double perovskite MgO6Sr2W (I4/m) was studied in DD-RSH-CAM with spin-orbit coupling, where its computed Eg^dir − Eg (DD-RSH-CAM) equals 0.02 eV.
Within hybrid DFT (HSE06), Ni2V4O9 (nickel vanadium oxide) (Cc) is found to have a phonon mean free path at 50% cumulative lattice thermal conductivity at 300 K (BTE, HSE06) of 47.4 nm, a Γ_4ph/Γ_total of heat-carrying modes (300 K, BTE, HSE06) of 2.9 % and a κL enhancement of the isotopically pure crystal over natural abundance at 300 K in HSE06 of 0.42 %.